Relaxed structures from a DFT study of SiH2SiH2 adsorbed on Ni-terminated δ-Ni2Si(100) (axes b < a < c) precovered with 2.9 PF3 per nm²

They can include metastable forms and reference structures, such as a clean host or a free molecule. Learned potentials proposed many of the starting structures, and made any amorphous part.

A slab (F9H4Ni48P3Si26), relaxed in rev-vdW-DF2 with the first 32 atoms held:
90
Lattice="10.2355 0 0 -0.551 10.2207 0 0 0 22.5" pbc="T T F"
Ni 0.311 1.679 6
Ni 7.85 4.234 6
Ni 5.154 6.789 6
Ni 2.457 9.344 6
Ni 4.737 0.949 6.646
Ni 2.041 3.504 6.646
Ni 9.58 6.059 6.646
Ni 6.883 8.614 6.646
Si 9.008 0.055 6.872
Si 6.311 2.61 6.872
Si 3.615 5.165 6.872
Si 0.918 7.72 6.872
Si 2.542 1.332 7.232
Si -0.155 3.887 7.232
Si 7.384 6.443 7.232
Si 4.687 8.998 7.232
Ni 8.507 2.226 7.459
Ni 5.81 4.782 7.459
Ni 3.114 7.337 7.459
Ni 0.417 9.892 7.459
Ni 6.777 0.401 8.104
Ni 4.081 2.956 8.104
Ni 1.384 5.511 8.104
Ni 8.923 8.067 8.104
Ni 0.762 2.154 8.508
Ni 8.3 4.709 8.508
Ni 5.604 7.264 8.508
Ni 2.907 9.819 8.508
Ni 9.268 0.329 9.154
Ni 6.571 2.884 9.154
Ni 3.874 5.439 9.154
Ni 1.178 7.994 9.154
Si 5.002 1.232 9.27
Si 2.301 3.791 9.308
Si 9.847 6.337 9.322
Si 7.154 8.894 9.292
Si 8.772 2.483 9.721
Si 3.355 7.604 9.729
Si 0.651 10.142 9.736
Si 6.037 5.025 9.802
Ni 2.768 1.583 9.879
Ni 0.092 4.147 9.924
Ni 7.626 6.698 9.906
Ni 4.944 9.27 9.875
Ni 4.472 3.403 10.557
Ni 1.869 6.013 10.65
Ni 9.395 8.556 10.649
Ni 7.308 0.916 10.657
Ni 0.216 1.568 11.128
Ni 7.864 4.131 11.092
Ni 5.045 6.779 11.117
Ni 2.371 9.27 11.097
Ni 4.664 0.891 11.463
Ni 1.985 3.501 11.521
Ni 9.503 5.974 11.53
Ni 6.875 8.581 11.497
Si 2.389 1.366 12.127
Si 6.247 2.531 12.081
Si 0.768 7.561 12.13
Si 4.704 8.886 12.111
Si -0.206 3.814 12.234
Si 3.519 5.1 12.238
Si 7.312 6.377 12.197
Si 8.39 10.166 12.228
Ni 5.748 4.718 12.261
Ni 8.466 2.163 12.674
Ni 3.041 7.368 12.656
Ni 0.427 9.812 12.652
Ni 4.009 2.839 12.936
Ni 6.624 0.302 12.962
Ni 1.306 5.428 13.014
Ni 8.812 7.966 12.991
Si 2.437 9.358 13.622
Si 4.584 0.847 13.862
H 2.842 7.878 14.215
H 0.905 9.575 14.215
H 6.005 0.465 14.522
H 4.252 2.317 14.507
P 8.778 2.226 14.73
P 8.372 7.844 15.02
P 1.542 5.466 15.09
F 0.014 1.992 15.253
F 8.418 3.542 15.516
F 6.885 8.147 15.468
F 8.076 1.209 15.719
F 3 5.251 15.666
F 8.536 6.463 15.77
F 1.206 6.804 15.877
F 0.8 4.477 16.068
F 9.101 8.761 16.078

A slab (F9H4Ni48P3Si26), relaxed in rev-vdW-DF2 with the first 32 atoms held:
90
Lattice="10.2355 0 0 -0.551 10.2207 0 0 0 22.5" pbc="T T F"
Ni 0.311 1.679 6
Ni 7.85 4.234 6
Ni 5.154 6.789 6
Ni 2.457 9.344 6
Ni 4.737 0.949 6.646
Ni 2.041 3.504 6.646
Ni 9.58 6.059 6.646
Ni 6.883 8.614 6.646
Si 9.008 0.055 6.872
Si 6.311 2.61 6.872
Si 3.615 5.165 6.872
Si 0.918 7.72 6.872
Si 2.542 1.332 7.232
Si -0.155 3.887 7.232
Si 7.384 6.443 7.232
Si 4.687 8.998 7.232
Ni 8.507 2.226 7.459
Ni 5.81 4.782 7.459
Ni 3.114 7.337 7.459
Ni 0.417 9.892 7.459
Ni 6.777 0.401 8.104
Ni 4.081 2.956 8.104
Ni 1.384 5.511 8.104
Ni 8.923 8.067 8.104
Ni 0.762 2.154 8.508
Ni 8.3 4.709 8.508
Ni 5.604 7.264 8.508
Ni 2.907 9.819 8.508
Ni 9.268 0.329 9.154
Ni 6.571 2.884 9.154
Ni 3.874 5.439 9.154
Ni 1.178 7.994 9.154
Si 4.993 1.226 9.307
Si 2.305 3.785 9.343
Si 9.846 6.321 9.317
Si 7.133 8.88 9.277
Si 6.051 5.04 9.724
Si 8.731 2.496 9.767
Si 3.343 7.563 9.808
Si 0.678 10.153 9.756
Ni 2.808 1.613 9.932
Ni 0.077 4.13 9.941
Ni 7.628 6.69 9.898
Ni 4.915 9.24 9.901
Ni 7.169 0.881 10.54
Ni 9.393 8.483 10.531
Ni 1.791 5.929 10.576
Ni 4.572 3.508 10.706
Ni 0.328 1.703 11.021
Ni 7.76 4.235 11.102
Ni 5.191 6.724 11.077
Ni 2.47 9.378 11.068
Ni 4.745 0.92 11.525
Ni 9.541 6.025 11.543
Ni 6.839 8.579 11.488
Ni 2.028 3.478 11.569
Si 8.962 0.008 11.834
Si 2.498 1.288 12.222
Si 6.238 2.569 12.212
Si 7.375 6.431 12.199
Ni 3.1 7.303 12.242
Si 0.857 7.639 12.172
Si 4.68 8.976 12.237
Ni 8.481 2.192 12.339
Si -0.19 3.86 12.264
Si 3.549 5.078 12.282
Ni 0.378 9.858 12.338
Ni 5.796 4.804 12.709
Ni 6.789 0.366 12.938
Ni 8.878 8.08 12.917
Ni 4.027 2.822 13.036
Ni 1.337 5.482 12.971
Si 8.411 1.144 14.4
Si 9.569 9.718 14.398
H 7.013 0.226 14.533
H 8.711 8.285 14.512
P 6.082 5.353 14.703
P 3.998 2.07 14.987
P 1.135 5.455 15.039
F 5.965 6.879 15.097
F 3.64 0.539 15.175
F 7.471 5.035 15.386
H 8.242 2.041 15.589
H 0.23 9.576 15.591
F 0.558 4.157 15.735
F 0.183 6.502 15.739
F 5.3 2.067 15.886
F 5.151 4.806 15.855
F 2.396 5.667 15.962
F 2.988 2.644 16.056

A slab (F9H4Ni48P3Si26), relaxed in rev-vdW-DF2 with the first 32 atoms held:
90
Lattice="10.2355 0 0 -0.551 10.2207 0 0 0 22.5" pbc="T T F"
Ni 0.311 1.679 6
Ni 7.85 4.234 6
Ni 5.154 6.789 6
Ni 2.457 9.344 6
Ni 4.737 0.949 6.646
Ni 2.041 3.504 6.646
Ni 9.58 6.059 6.646
Ni 6.883 8.614 6.646
Si 9.008 0.055 6.872
Si 6.311 2.61 6.872
Si 3.615 5.165 6.872
Si 0.918 7.72 6.872
Si 2.542 1.332 7.232
Si -0.155 3.887 7.232
Si 7.384 6.443 7.232
Si 4.687 8.998 7.232
Ni 8.507 2.226 7.459
Ni 5.81 4.782 7.459
Ni 3.114 7.337 7.459
Ni 0.417 9.892 7.459
Ni 6.777 0.401 8.104
Ni 4.081 2.956 8.104
Ni 1.384 5.511 8.104
Ni 8.923 8.067 8.104
Ni 0.762 2.154 8.508
Ni 8.3 4.709 8.508
Ni 5.604 7.264 8.508
Ni 2.907 9.819 8.508
Ni 9.268 0.329 9.154
Ni 6.571 2.884 9.154
Ni 3.874 5.439 9.154
Ni 1.178 7.994 9.154
Si 5.002 1.229 9.265
Si 2.305 3.793 9.303
Si 9.846 6.34 9.329
Si 7.153 8.89 9.29
Si 6.053 5.06 9.719
Si 3.353 7.578 9.741
Si 0.672 10.146 9.728
Si 8.741 2.465 9.797
Ni 2.795 1.606 9.881
Ni 0.087 4.143 9.914
Ni 7.632 6.704 9.917
Ni 4.92 9.239 9.873
Ni 7.201 0.815 10.55
Ni 9.399 8.576 10.647
Ni 4.562 3.522 10.66
Ni 1.853 6.009 10.659
Ni 0.306 1.566 11.118
Ni 7.76 4.24 11.076
Ni 2.38 9.243 11.104
Ni 5.045 6.662 11.156
Ni 4.672 0.87 11.455
Ni 2.003 3.496 11.512
Ni 9.492 5.98 11.539
Ni 6.865 8.566 11.494
Si 6.235 2.534 12.048
Si 2.421 1.336 12.119
Si 0.764 7.558 12.141
Si 4.715 8.847 12.119
Si 10.022 3.816 12.212
Si 7.295 6.389 12.215
Si 8.39 10.178 12.219
Ni 8.445 2.164 12.257
Si 3.517 5.082 12.263
Ni 5.775 4.71 12.693
Ni 3.038 7.339 12.664
Ni 0.445 9.811 12.666
Ni 6.653 0.326 12.925
Ni 3.987 2.794 12.963
Ni 1.289 5.405 13.006
Ni 8.815 7.989 12.993
Si 2.454 9.315 13.641
Si 4.631 0.782 13.853
H 2.796 7.81 14.229
H 0.94 9.577 14.239
H 6.122 0.545 14.495
H 4.154 2.181 14.513
P 6.058 4.765 14.758
P 8.455 8.26 15.028
P 1.283 5.075 15.063
F 7.447 5.246 15.343
F 2.275 3.982 15.637
F 5.108 5.696 15.61
F 6.979 8.089 15.576
F 5.952 3.468 15.656
F 8.734 9.68 15.67
F -0.023 4.562 15.782
F 1.654 6.234 16.072
F 9.204 7.398 16.12

A slab (F9H4Ni48P3Si26), relaxed in rev-vdW-DF2 with the first 32 atoms held:
90
Lattice="10.2355 0 0 -0.551 10.2207 0 0 0 22.5" pbc="T T F"
Ni 0.311 1.679 6
Ni 7.85 4.234 6
Ni 5.154 6.789 6
Ni 2.457 9.344 6
Ni 4.737 0.949 6.646
Ni 2.041 3.504 6.646
Ni 9.58 6.059 6.646
Ni 6.883 8.614 6.646
Si 9.008 0.055 6.872
Si 6.311 2.61 6.872
Si 3.615 5.165 6.872
Si 0.918 7.72 6.872
Si 2.542 1.332 7.232
Si -0.155 3.887 7.232
Si 7.384 6.443 7.232
Si 4.687 8.998 7.232
Ni 8.507 2.226 7.459
Ni 5.81 4.782 7.459
Ni 3.114 7.337 7.459
Ni 0.417 9.892 7.459
Ni 6.777 0.401 8.104
Ni 4.081 2.956 8.104
Ni 1.384 5.511 8.104
Ni 8.923 8.067 8.104
Ni 0.762 2.154 8.508
Ni 8.3 4.709 8.508
Ni 5.604 7.264 8.508
Ni 2.907 9.819 8.508
Ni 9.268 0.329 9.154
Ni 6.571 2.884 9.154
Ni 3.874 5.439 9.154
Ni 1.178 7.994 9.154
Si 5.001 1.232 9.268
Si 2.303 3.791 9.307
Si 9.848 6.338 9.319
Si 7.154 8.895 9.292
Si 8.773 2.483 9.721
Si 3.351 7.604 9.733
Si 0.65 10.142 9.733
Si 6.036 5.025 9.803
Ni 2.768 1.581 9.88
Ni 0.093 4.147 9.92
Ni 7.628 6.7 9.9
Ni 4.944 9.269 9.875
Ni 4.47 3.403 10.555
Ni 7.31 0.914 10.656
Ni 1.869 6.012 10.657
Ni 9.398 8.557 10.655
Ni 0.219 1.566 11.129
Ni 7.861 4.129 11.093
Ni 5.042 6.778 11.117
Ni 2.362 9.275 11.102
Ni 4.665 0.888 11.46
Ni 1.987 3.499 11.519
Ni 9.502 5.972 11.524
Ni 6.872 8.58 11.498
Si 2.39 1.364 12.129
Si 6.25 2.53 12.076
Si 0.762 7.561 12.142
Si 4.701 8.887 12.112
Si 10.029 3.812 12.225
Si 7.306 6.372 12.181
Si 8.389 10.162 12.228
Ni 5.743 4.716 12.261
Si 3.513 5.097 12.261
Ni 3.036 7.368 12.646
Ni 8.471 2.158 12.671
Ni 0.42 9.816 12.666
Ni 4.016 2.834 12.931
Ni 6.622 0.307 12.963
Ni 1.297 5.425 13.021
Ni 8.804 7.953 12.992
Si 2.43 9.352 13.628
Si 4.583 0.841 13.863
H 2.817 7.871 14.209
H 0.895 9.577 14.227
H 6.013 0.483 14.526
H 4.264 2.31 14.503
P 8.752 2.224 14.73
P 8.342 7.755 15.012
P 1.461 5.229 15.093
F -0.003 2.313 15.285
F 8.1 3.399 15.551
F 7.975 6.328 15.577
F 7.071 8.512 15.569
F 8.297 1.038 15.671
F 2.29 4.011 15.663
F 0.182 5.072 16.004
F 2.161 6.361 15.953
F 9.368 8.183 16.137

A slab (F9H4Ni48P3Si26), relaxed in rev-vdW-DF2 with the first 32 atoms held:
90
Lattice="10.2355 0 0 -0.551 10.2207 0 0 0 22.5" pbc="T T F"
Ni 0.311 1.679 6
Ni 7.85 4.234 6
Ni 5.154 6.789 6
Ni 2.457 9.344 6
Ni 4.737 0.949 6.646
Ni 2.041 3.504 6.646
Ni 9.58 6.059 6.646
Ni 6.883 8.614 6.646
Si 9.008 0.055 6.872
Si 6.311 2.61 6.872
Si 3.615 5.165 6.872
Si 0.918 7.72 6.872
Si 2.542 1.332 7.232
Si -0.155 3.887 7.232
Si 7.384 6.443 7.232
Si 4.687 8.998 7.232
Ni 8.507 2.226 7.459
Ni 5.81 4.782 7.459
Ni 3.114 7.337 7.459
Ni 0.417 9.892 7.459
Ni 6.777 0.401 8.104
Ni 4.081 2.956 8.104
Ni 1.384 5.511 8.104
Ni 8.923 8.067 8.104
Ni 0.762 2.154 8.508
Ni 8.3 4.709 8.508
Ni 5.604 7.264 8.508
Ni 2.907 9.819 8.508
Ni 9.268 0.329 9.154
Ni 6.571 2.884 9.154
Ni 3.874 5.439 9.154
Ni 1.178 7.994 9.154
Si 5.002 1.229 9.264
Si 2.305 3.793 9.303
Si 9.846 6.34 9.329
Si 7.153 8.89 9.29
Si 6.053 5.06 9.719
Si 3.353 7.579 9.741
Si 0.672 10.146 9.728
Si 8.741 2.466 9.797
Ni 2.795 1.607 9.881
Ni 0.087 4.143 9.914
Ni 7.632 6.704 9.917
Ni 4.92 9.239 9.872
Ni 7.201 0.816 10.551
Ni 9.399 8.576 10.647
Ni 4.563 3.522 10.661
Ni 1.852 6.009 10.658
Ni 0.306 1.567 11.118
Ni 7.76 4.241 11.076
Ni 2.381 9.245 11.103
Ni 5.046 6.664 11.155
Ni 4.673 0.872 11.456
Ni 2.004 3.497 11.512
Ni 9.493 5.98 11.539
Ni 6.866 8.567 11.495
Si 6.236 2.535 12.05
Si 2.422 1.338 12.119
Si 0.765 7.559 12.14
Si 4.717 8.848 12.119
Si 10.023 3.817 12.212
Si 7.296 6.39 12.215
Si 8.391 10.178 12.219
Ni 8.446 2.165 12.257
Si 3.518 5.083 12.261
Ni 5.775 4.712 12.693
Ni 3.039 7.341 12.662
Ni 0.446 9.812 12.665
Ni 6.655 0.327 12.925
Ni 3.988 2.795 12.963
Ni 1.29 5.406 13.005
Ni 8.816 7.99 12.994
Si 2.455 9.317 13.64
Si 4.632 0.783 13.853
H 2.8 7.812 14.227
H 0.942 9.576 14.237
H 6.123 0.546 14.496
H 4.157 2.182 14.513
P 6.05 4.784 14.759
P 8.459 8.263 15.029
P 1.29 5.083 15.063
F 7.447 5.243 15.344
F 2.294 4.001 15.639
F 5.116 5.745 15.593
F 6.982 8.101 15.576
F 5.91 3.501 15.673
F 8.748 9.68 15.672
F -0.011 4.558 15.786
F 1.65 6.248 16.068
F 9.201 7.395 16.121

A slab (F9Ni48P3Si24), relaxed in rev-vdW-DF2 with the first 32 atoms held:
84
Lattice="10.2355 0 0 -0.551 10.2207 0 0 0 22.5" pbc="T T F"
Ni 0.311 1.679 6
Ni 7.85 4.234 6
Ni 5.154 6.789 6
Ni 2.457 9.344 6
Ni 4.737 0.949 6.646
Ni 2.041 3.504 6.646
Ni 9.58 6.059 6.646
Ni 6.883 8.614 6.646
Si 9.008 0.055 6.872
Si 6.311 2.61 6.872
Si 3.615 5.165 6.872
Si 0.918 7.72 6.872
Si 2.542 1.332 7.232
Si -0.155 3.887 7.232
Si 7.384 6.443 7.232
Si 4.687 8.998 7.232
Ni 8.507 2.226 7.459
Ni 5.81 4.782 7.459
Ni 3.114 7.337 7.459
Ni 0.417 9.892 7.459
Ni 6.777 0.401 8.104
Ni 4.081 2.956 8.104
Ni 1.384 5.511 8.104
Ni 8.923 8.067 8.104
Ni 0.762 2.154 8.508
Ni 8.3 4.709 8.508
Ni 5.604 7.264 8.508
Ni 2.907 9.819 8.508
Ni 9.268 0.329 9.154
Ni 6.571 2.884 9.154
Ni 3.874 5.439 9.154
Ni 1.178 7.994 9.154
Si 5.01 1.221 9.309
Si 2.305 3.788 9.321
Si 9.838 6.337 9.321
Si 7.142 8.89 9.341
Si 6.047 5.034 9.719
Si 8.721 2.468 9.799
Si 3.336 7.56 9.806
Si 0.653 10.142 9.786
Ni 2.807 1.61 9.894
Ni 0.071 4.126 9.908
Ni 7.617 6.691 9.909
Ni 4.916 9.23 9.913
Ni 7.21 0.815 10.536
Ni 9.329 8.519 10.528
Ni 1.767 5.94 10.574
Ni 4.592 3.492 10.713
Ni 0.347 1.72 11.049
Ni 7.75 4.256 11.089
Ni 5.179 6.71 11.064
Ni 2.493 9.381 11.056
Ni 4.727 0.929 11.514
Ni 2.036 3.491 11.539
Ni 9.536 5.997 11.532
Ni 6.825 8.568 11.566
Si 2.501 1.298 12.165
Ni 8.477 2.185 12.226
Si 6.239 2.56 12.241
Si -0.178 3.856 12.223
Si 7.354 6.406 12.204
Ni 3.081 7.299 12.227
Si 0.837 7.634 12.189
Si 4.654 8.967 12.242
Ni 0.372 9.851 12.226
Si 3.546 5.077 12.268
Si 8.365 10.182 12.278
Ni 5.779 4.793 12.715
Ni 6.716 0.364 12.882
Ni 8.875 8.003 12.86
Ni 4 2.817 13.034
Ni 1.334 5.47 12.967
P 6.104 5.305 14.713
P 3.95 2.077 14.987
P 1.11 5.563 15.029
F 6.005 6.822 15.145
F 3.402 0.607 15.202
F 7.502 4.961 15.363
F 0.095 6.629 15.611
F 5.307 1.891 15.781
F 0.582 4.309 15.827
F 5.19 4.733 15.867
F 2.344 5.915 15.946
F 3.105 2.775 16.12
